Task: estimate the r²SCAN+rVV10 result for the Ta6Mo5Co(001) surface in #71 (20.2 Å film).
Answer: density of states within about 0.2 eV of the Fermi energy 0.667 states/eV per atom

Task: estimate the DFT-r2SCAN result for the AgCu3Au4Sn4(010) surface in #12 (13.1 Å film) (remark: doubtful: the k-mesh, or the interpolation on it, may be too coarse).
Answer: density of states within about 0.2 eV of the Fermi energy 0.410 states/eV per atom